Simulation summary

(10-1)-oriented palladium diphosphide surface (C2/c)
functional: r2SCAN
E<sub>surf</sub>: 1.29 J/m2

(101)-oriented B<sub>2</sub>Ni<sub>2</sub>O surface (I4/mmm), spin-restricted
functional: PBE
E<sub>surf</sub>: 1.37 J/m2